Simulation summary

compound  space group  case  functional  theoretical VBM–CBM gap [eV]
Ga3SbAs2(11-20) surface  P3m1  8.4-Å-thick slab  DFT (PBE)  0.9